Simulation summary

tetragonal FeMnKAs2 (P42/mmc)
functional: r²SCAN
volume: 22.8 Å³/atom

tetragonal CuTl4Te3 (I4/mcm)
functional: HSE
computed band gap: 0.00 eV

orthorhombic CdSeO4 (Cmcm)
functional: r2SCAN+rVV10
bulk modulus: 55 GPa

orthorhombic KMgPO4·H2O (Pmn21)
functional: DD-r2SCANH
excess of the least direct gap over the band gap by DD-r2SCANH: 0.02 eV

CsAgF4 (P-62m)
functional: r²SCAN
density: 4.62 g/cm³
energy above competing phases: 69 meV/atom
cohesive energy: 3.04 eV/atom

trigonal Be2SrAs2 (P-3m1)
functional: HSE
computed least direct gap: 1.72 eV

Ca6NiHg3 (Immm)
functional: r²SCAN
magnetic moment: 0.00 μB/atom

cubic CuBr (Fm-3m)
functional: HSEsol
computed least direct gap: 3.67 eV
density: 6.36 g/cm³
energy above competing phases: 151 meV/atom
experiment: CuBr (F-43m): density 5.05 g/cm³; CuBr (zincblende, F-43m): band gap 3.1 eV

orthorhombic PdYB4 (Cmmm)
functional: GGA-PBE
magnetic moment: 0.00 μB/atom

monoclinic Ti2LiCl6 (C2/m)
functional: r2SCAN+U
volume: 23.0 Å³/atom

AgMnF4 (P-1)
functional: r2SCAN+U
largest atomic moment: 3.31 μB
magnetisation: 0.00 T
lead of parallel spins over the best other order: -1 meV per magnetic atom

cubic PdCdCs2F6 (Fm-3m)
functional: r²SCAN
magnetic moment: 0.00 μB/atom